NaNO2 [Imm2], (110) surface, 9.1 Å film / PBE / electron affinity (EA) 3.3 eV
In3GaSe3S [P3m1], Zn substituting for Ga, 1 in 4 / PBE+D3(BJ) (remark: doubtful: the moment doesn't fit the electron count, so bands are partly filled on this k-mesh) / total spin magnetic moment of the cell 0.555 μ_B / maximum site-projected spin moment 0.029 μ_B
Cs2SnF6 [P-3m1, No. 164] / HSE06@PBE / computed E_gap 8.0 eV
PdNi [R-3m, No. 166], Al_Ni, 25% Al substitution / RPBE (remark: doubtful) / electronic DOS in a window of about ±0.4 eV centered on the Fermi energy 1.149 states/eV per atom / spin polarisation of the electronic states near the Fermi level -45.47 %
HfSi, (001) thin film, ~8 Å thick, outermost Hf replaced by Pd / PBE / electronic DOS in a window of about ±0.2 eV centered on the Fermi energy 0.645 states/eV per atom
IrCo, (001) thin film, parent-cubic {311} orientation, thickness of about 9 Å, with replacement of the outermost iridium by platinum / PBEsol / average nearest-neighbor distance ⟨d_NN⟩ 2.532 Å / separation of the outermost nuclei along the surface normal 7.492 Å / distance from a substituted site to the nearest host atom in the film 2.513 Å
TaWO4 [Cmmm], (010) surface, 14.2 Å film / PBE / work function Φ 4.9 eV
Ta2Nb2C3 [R3m, No. 160] / PBEsol / B_0 284 GPa
TiTaSi4(010) [Amm2, No. 38], 7.1 Å slab / PBEsol / electronic DOS in a window of about ±0.2 eV centered on the Fermi energy 0.454 states/eV per atom
MoVS4 [P-6m2], neutral V vacancy, 24-atom cell / LDA / electronic DOS in a window of about ±0.4 eV centered on the Fermi energy 0.305 states/eV per atom
fluorite-type TiH2(110), 10.8 Å slab / RPBE / work function Φ 2.5 eV
3R-AgGaO2(11-20), 6.0 Å slab / HSE06@PBE / VBM depth below vacuum 6.4 eV
Ag5Pb2O6 [P-31m], Al substituting for Pb, 16.7% Al / PBE / electronic DOS in a window of about ±0.4 eV centered on the Fermi energy 0.098 states/eV per atom
GeSb2SeTe3 [R3m], sheet, 1 layer / HSE06 (remark: doubtful) / VBM depth below vacuum 4.5 eV
ordered Sc0.5Ga0.5N [R-3m, No. 166] / PBEsol / computed E_gap 1.4 eV
MnCoNi6 [P4/mmm, No. 123], Ni_Mn^{0}, simulation box of 32 atoms / PBE / average outward movement of the atoms coordinating the defect site -0.016 Å / largest displacement magnitude among host-lattice atoms 0.025 Å
CdHgSeTe [R3m, No. 160] / PBE+D3 (remark: doubtful: it includes the strain energy of another functional's geometry) / enthalpy of formation -0.3 eV/atom
ordered PtGe0.5Si0.5(100) [Pmma, No. 51], 7.4 Å slab / optB88-vdW (remark: doubtful) / work function Φ 5.2 eV
Ti2ZrSSe5 [P3m1, No. 156], Se_i^{0}, vs. pure elements, 36 atoms/cell / r2SCAN+rVV10 (remark: doubtful: it includes the strain energy of another functional's geometry) / defect formation energy 2.9 eV
Cs3BiAs2F18 [P-3, No. 147] / PET-MAD-S 1.6 (machine-learned potential) / mean atomic volume 18 Å³ per atom
ZrVC2(11-20) [R-3m, No. 166], 4.7 Å slab / r2SCAN / work function Φ 3.8 eV
Mg7ZnS8 [Cmmm] / HSE06 / computed width of the largest electronic gap close to E_F 2.888 eV / computed HOMO-LUMO gap 2.888 eV
Sc2GaAlO6 [R3, No. 146], Sn_Al, 1-in-4 replacement / PBEsol / total spin magnetic moment of the cell 0.924 μ_B / maximum site-projected spin moment 0.291 μ_B
In4Ga2P3As3 [P3m1, No. 156], Si_P (site 2 of 3), 1-in-9 replacement / PBEsol (remark: doubtful) / total spin magnetic moment of the cell 0.445 μ_B / maximum site-projected spin moment 0.023 μ_B
CsRbClI [Cmm2, No. 35] / PBEsol / highest Γ-point phonon frequency of the simulation cell 109.2 1/cm
beta-NaFeO2-type MgSiN2(010), 16.2 Å slab / SCAN / VBM depth below vacuum 5.7 eV
bcc W / LDA / electronic DOS in a window of about ±0.2 eV centered on the Fermi energy 0.479 states/eV per atom / average electron speed at the Fermi level 8.282 10⁵ m/s
Co2FeSi [Fm-3m], (110) surface, 6.0 Å film / PBE / specific surface energy 2.0 J m-2
4H-SnSe2 / HSE06 / computed direct band gap 1.164 eV [expt.: SnSe2 (phase not stated): smallest direct gap = 1.97 eV (single crystal, 77 K, allowed direct transitions, n-type, optical absorption)]
BSbO4 [I41/amd, No. 141], Mo_Sb, 12.5% Mo substitution / r2SCAN / lattice constant a 6.242 Å / lattice constant c 5.524 Å / mean distance between the dopant and its 8 nearest neighbours 2.063 Å / change in average atomic volume -0.183 %
ordered GaTe0.5Se0.5 [P63mc, No. 186], nanosheet, 2-layer slab / revTPSS / hole effective mass m_h* harmonically averaged over directions 0.200 m_e
HP3-SiS2(110), 10.0 Å slab / PBE+D3(BJ) / VBM depth below vacuum 6.8 eV